Calculated properties

aqueous Zr-O scission with F⁻ as the etching species (Zr(OH)2F-OZr(OH)3 cluster for ZrO2) (3 further explicit waters, etchant at 1 mol/L, a path on which the metal first binds the new group) was studied in ωB97M-V/SMD//B3LYP-D4 (remark: this method missed its lab check; includes the metal's uptake of water; the metal may hold too few waters; forms with a further bridge, which can be much lower, were left out), where its ΔE_elec of the reactant complex vs. separated reactants equals -150.6 kJ mol⁻¹ and its electronic energy of the Zr–F bond-forming first transition state with respect to the separated reactants equals -115.6 kJ mol⁻¹. Within ωB97M-V/SMD//B3LYP-D4, HF-induced splitting of Ge(SiH3)3-SiH3 (SiGe model cluster) at its Ge–Si bond with H3O⁺ as co-reactant under aqueous conditions (3 further explicit waters, etchant at 1 mol/L, its parts already together, direct path with no adduct) (remark: this method missed its lab check) is found to have a ΔE_elec of the reactant complex vs. separated reactants of -20.5 kJ mol⁻¹, an E_rel(TS) vs. separated reactants, Ge-F forming, Ge-Si breaking, 3 H transferred of 148.0 kJ mol⁻¹ and an electronic energy of the exit-channel complex relative to the separated-reactant asymptote of -18.4 kJ mol⁻¹. Within ωB97M-V/SMD//B3LYP-D4, the aqueous oxidation of the Si-Si bond of SiH(OSiH3)2-SiH3 (a cluster model of silicon's native oxide) by H2O2 with HF (3 further explicit waters, etchant at 1 mol/L, its parts already together, one-step oxidation) (remark: this method missed its lab check) is found to have a ΔE_elec of the reactant complex vs. separated reactants of -22.8 kJ mol⁻¹, an electronic energy of the transition state relative to the separated reactants (2 Si-O bonds form, Si-Si breaks, O-O breaks and 4 H transfers) of 48.4 kJ/mol and an electronic energy of the exit-channel complex relative to the separated-reactant asymptote of -590.2 kJ mol⁻¹. Within ωB97M-V/SMD//B3LYP-D4, the aqueous cleavage of the Si-O bond of Si(OH)F2-OSiH3 (a cluster model of SiO2) by H3PO4 (2 further explicit waters, etchant at 1 mol/L, associative path) (remark: this method missed its lab check) is found to have a ΔE_elec of the reactant complex vs. separated reactants of -45.1 kJ mol⁻¹, an electronic energy of the Si–O bond-forming first transition state with respect to the separated reactants of -34.6 kJ mol⁻¹, a ΔE_elec of the first intermediate (adduct) vs. separated reactants of -40.8 kJ mol⁻¹, a ΔE_elec of the H-transfer transition state TS2 vs. separated reactants of -12.4 kJ mol⁻¹, a relative electronic energy of the second intermediate (adduct, separated reactants set to zero) of -16.4 kJ mol⁻¹ and a relative electronic energy of TS3 (Si-O scission, separated reactants set to zero) of -12.0 kJ mol⁻¹.